First-principles data

1. Ag solute at the Σ11 (332)/[11̄0] symmetrical tilt grain boundary of bcc Mo, 1 solute atom per 0.93 nm²: r²SCAN (remark: this method missed its lab check) segregation energy at the most stable site, relative to a substitutional site in bulk Mo (negative = favorable segregation) -1.02 eV